Computed values

Within HSE06@PBE, Ag2 Ba1 Se2 [I4/mmm] (+1% equibiaxial strain in (001)) is found to have a computed minimum direct energy gap of 1.250 eV.